Within RPBE, an isolated In adatom at the A step of stepped Al(111) (square microfacet) (remark: the same calculation in r2SCAN+rVV10 missed its lab check on metal adatoms) is found to have an adsorption energy at the step's foot, from the free atom (negative if bound) of -2.307 eV.